Q: What does PBE-D3 give for Mg2(fumarate)(terephthalate)(pyrazine)?
A: The NF₃ binding energy is 18.8 kJ/mol, the CHF₃ binding energy is 34.0 kJ/mol, the volumetric mass density is 0.696 g/cm3 and the maximum free sphere diameter D_f is 4.8 angstrom.

Q: What does r²SCAN-D4 give for Mg2(acetylenedicarboxylate)(terephthalate)(dabco)?
A: The NF₃ binding energy is 20.5 kJ/mol, the CHF₃ binding energy is 38.3 kJ/mol, the volumetric mass density is 0.735 g/cm3 and the maximum free sphere diameter D_f is 5.7 angstrom.